Calculated properties

amorphous HfO2 with 6.7 OH per nm², N atom (in C9H17N2Zr; bonded to 2 C and Zr) of the adsorbed product of the step O-H* + ZrCp(NMe2)3 → O-Zr(C5H5)(NMe2)2* + HNMe2, coverage 0.84 per nm² | PBEsol ΔSCF on r2SCAN+rVV10 geometries (remark: not checked against measurements; one small patch, and a learned potential made the glass; the product may have lower forms) | N 1s BE shift relative to the average over 3 N atoms with 2 C and one Zr neighbor in free ZrCp(NMe2)3 molecules -0.96 eV
pseudomorphic Al0.25Ga0.75N on GaN(0001), N atom (bonded to 1 Al at 1.87 Å and 3 Ga at 1.93 to 1.99 Å; 3.3 Å from the defect's centre; 1.1 Å into the Al0.25Ga0.75N from the interface at the Ga face (0001) of GaN) at an N vacancy (charge -1; 1.6 Å into the GaN from the interface at the Ga face (0001) of GaN) in a stack | PBEsol ΔSCF on HSE06 geometries (remark: atoms' shifts narrowly missed their lab check; one small model of the interface; the alloy is an ordered stand-in; includes this model's interface dipole) | N 1s XPS peak shift towards higher binding energy from the mean peak position inside defect-free GaN -0.69 eV | ΔE_init(N 1s) relative to the mean binding energy inside defect-free GaN -0.66 eV | screening contribution to the N 1s core-level shift, referenced to the average inside the GaN without the defect -0.03 eV